DFT results

[r2SCAN meta-GGA] BiSF in No. 186, (11-20) surface plane, 4.0 Å thin film: surface energy σ = 0.3 J/m2
[r2SCAN meta-GGA] Sc2BiTe in R-3m, (11-20) surface, 6.2 Å film: surface energy σ = 0.9 J/m2
[HISS] TiBi2 in No. 70, (010) surface plane, 10.1 Å thin film (remark: doubtful: it includes the strain energy of another functional's geometry): surface energy σ = 0.8 J/m2
[r2SCAN meta-GGA] Ti6GaN in No. 148, (11-20) surface plane, 7.7 Å thin film: surface energy σ = 2.3 J/m2
[SevenNet-l3i5 (machine-learned potential)] K2OsO2Cl4 in No. 139, (101) surface plane, 5.4 Å thin film: surface energy σ = 0.0 J/m2
[PET-OMAD-S (machine-learned potential)] CaY2Se4 in No. 74, (110) surface plane, 11.6 Å thin film: surface energy σ = 0.4 J/m2
[HISS] Mg2Zn3S5 in No. 119, (100) surface plane, 3.9 Å thin film (remark: doubtful: it includes the strain energy of another functional's geometry): surface energy σ = 0.5 J/m2
[DFT-LDA] potassium hexafluoroarsenate in No. 12, (010) surface plane, 11.5 Å thin film (remark: doubtful: it includes the strain energy of another functional's geometry): surface energy σ = 0.1 J/m2
[PBEsol+D3] Mg2Cd3S3Se2 in R3m, (11-20) surface, 8.3 Å film (remark: doubtful: it includes the strain energy of another functional's geometry): surface energy σ = 0.6 J/m2
[HSE06 hybrid DFT] TaAlB in No. 63, (100) surface plane, 4.9 Å thin film (remark: doubtful: it includes the strain energy of another functional's geometry): surface energy σ = 3.0 J/m2
[PET-OMAD-S (machine-learned potential)] Sr2RuGa3 in No. 194, (10-10) surface plane, 14.9 Å thin film: surface energy σ = 0.6 J/m2
[DFT-LDA] MgTiZn in P4/nmm, (001) surface, 10.3 Å film (remark: doubtful: it includes the strain energy of another functional's geometry): surface energy σ = 0.8 J/m2